DFT results

Task: estimate the optB88-vdW//rev-vdW-DF2 result for Mo(NH2)I2* → Mo(NH)I2* + H* on the Mo/N-terminated β-Mo2N(001) surface (remark: this method puts whole depositions too far uphill; the program warned about an electronic state).
Answer: surface reaction energy ΔE, each adsorbate in its own cell 0.06 eV

Task: estimate the r2SCAN+rVV10 result for an N atom (in H7NSi3; bonded to 3 Si, and to Ti of the surface) of reacted trisilylamine (split into H8NSi3 (on Si and Ti) and H (on Si and Ti)) on bare C54-TiSi2(001) (coverage 0.64 per nm²) (remark: the thin slab distorts; the surface is metastable, as it has a lower form; other products may be lower).
Answer: min. N-Si bond distance 1.73 Å, longest N-Si bond distance 1.93 Å, nitrogen–titanium bond distance to the surface 2.44 Å and z coordinate relative to the highest non-hydrogen atom of the slab without adsorbate 1.9 Å

Task: estimate the transition-state theory on r2SCAN+rVV10 result for the reaction O-H* + HfCl4 → O-HfCl3* + HCl at a full inhibitor layer of bis(dimethylamino)dimethylsilane (bound by SiMe2(NMe2)2 + H* → SiC4H12N* + C2H7N; 1.7 per nm²) on amorphous HfO2 with 6.7×10¹⁴ OH/cm² (1.19 nm² cell, gas at 10 Pa) (remark: not checked against measurements; one patch of a glass that a learned potential made; with estimated vibrations).
Answer: activation energy for reaction out of the adsorbed state from the Arrhenius equation at 250 °C 1.46 eV, log10 A (s⁻¹), reaction from the adsorbed state, 250 °C 13.1, log10(k/s⁻¹) from the adsorbed state at 250 °C -0.9 and log10 of the reaction probability per surface collision at 250 °C 0.0

Q: What does ωB97M-V//ωB97X-D3(BJ) give for the gas-phase dissociative ionization e⁻ + FeCp(CO)2 → FeCp(CO) + CO⁺ + 2 e⁻ (remark: not checked against measurements)?
A: The thermodynamic threshold energy at 0 K is 15.38 eV.

Task: estimate the r²SCAN result for the SnS-type GeSe monolayer (at -2% strain along the armchair axis with the other axis held, in a form with the polar displacement turned along the zigzag axis, on the polar form's lattice) (remark: not checked against measurements; the gap closes away from the polar form, so it's sensitive to the k-mesh).
Answer: relative energy E_rel with the polar configuration as reference 602.26 meV per 4-atom cell

Q: What does r2SCAN+rVV10 give for a vacuum-separated ZrO2 (111) slab containing 2 cation planes and constructed from the non-centrosymmetric orthorhombic structure (space group Pca2_1) (polar axis c, in-plane lattice relaxed, with areas as cut, bare, faces named by its polarization as cut) (remark: not checked against measurements; the film left that phase as it relaxed, and what it became depends on the search)?
A: The bond length averaged over cation layer 1 counting inward from the face toward which the polarization points is 2.153 Å and the bond length averaged over cation layer 2 counting inward from the face toward which the polarization points is 2.140 Å.

Q: What does r2SCAN+rVV10 give for the reaction MoOF3* + H2 → MoHF3(OH)* on amorphous Si3N4 at coverages of 4.3 NH2/nm² and 4.3 NH/nm² after conversion of one N-H* site to N-MoOF3* by MoOF4 with release of HF (1.16 nm² cell) (remark: one patch of a glass that a learned potential made; the slab has a lower form)?
A: The dTS(H–O) of the bond formed in the reaction is 1.21 Å, the dTS(Mo–H) of the bond formed in the reaction is 1.90 Å, the transition-state distance of the cleaved H-H bond is 1.04 Å and the lower limit of the transition-state imaginary frequency is 1454 cm-1.

Q: What does ωB97M-V//ωB97X-D3(BJ) give for gaseous ScS⁻ (anion of: scandium monosulfide)?
A: The ground-state multiplicity is 1.

Task: estimate the ωB97M-V//ωB97X-D3(BJ) result for gaseous Mo(EtCp)H2 (name: (ethylcyclopentadienyl)dihydridomolybdenum).
Answer: electronic energy of the doublet relative to the quartet 0.19 eV

Task: estimate the binary-encounter-Bethe (BEB) theory on Hartree-Fock orbitals with an ωB97M-V threshold result for gaseous SiS (name: silicon monosulfide) (remark: not checked against measurements).
Answer: energy of the electron-impact ionisation cross-section maximum 54 eV

Q: What does HSE06 give for missing oxygen atom in an amorphous InGaZnO4 network quenched at 270 K/ps (168-atom sample no. 4) (remark: a learned potential made the glass; not checked against measurements; the RPA puts such levels lower in energy)?
A: The E_CBM − ε(+2/0), each charge state in its own ground-state site is -0.43 eV.

Q: What does ωB97X-D3(BJ) give for gaseous CuCp2 (name: bis(cyclopentadienyl)copper)?
A: The Hirshfeld charge of the copper atom is 0.52 e, the Hirshfeld charge per Cp ligand is -0.26 e, the Hirshfeld ρs(Cu) is 0.38 and the Hirshfeld spin population on each cyclopentadienyl ligand is 0.31.

Q: What does LAK on r2SCAN geometries give for an In atom (bonded to 6 O; 3.02 Å from the defect) at interstitial H (charge -1; as a hydroxyl; nearest metals Ga at 2.4 Å, In at 2.5 Å, Ga at 2.8 Å, Ga at 2.9 Å and In at 3.0 Å) in amorphous In-Ga-Zn oxide (In:Ga:Zn = 1:2:1) (remark: such values missed their lab check, which had only other elements; a learned potential made the glass; it may ionize in a larger cell; metals trap two of the electrons, and in HSE06 such forms are almost never as stable as charge +1; includes a lasting rearrangement of the glass)?
A: The C_Q(¹¹⁵In) is 224 MHz.

Q: What does ωB97X-D3(BJ) give for gaseous SiHEt (name: ethylhydridosilicon)?
A: The Hirshfeld charge of the silicon atom is 0.14 e, the net Hirshfeld charge on the single-atom hydrogen ligand of the central silicon is -0.10 e and the ethyl group Hirshfeld charge q(Et) is -0.04 e.

Q: What does PBEsol give for C interstitial at the (112)[1-10] symmetric tilt GB in C11b WSi2 (one solute atom per 0.82 nm²) (remark: not checked against measurements)?
A: The Rice-Wang strengthening energy per solute atom (positive = strengthening, negative = embrittling), solute in its most stable site on either fracture surface is -1.04 eV.

Task: estimate the LAK on r2SCAN geometries result for a Zn atom (neighbours O at 1.93, 2.00 and 2.02 Å; H at 1.69 Å; nearest metal Zn at 3.06 Å; 1.69 Å from the defect) at an O vacancy holding one H (charge +1; as H on metal; the missing O was bonded to 3 In and 1 Zn; nearest metals Zn at 2.1 Å, In at 2.1 Å, In at 2.6 Å, In at 3.1 Å and In at 3.2 Å) in amorphous In-Zn oxide (In:Zn = 1:2) (remark: such values missed their lab check; a learned potential made the glass).
Answer: C_Q(⁶⁷Zn) 19.2 MHz and quadrupolar asymmetry 0.58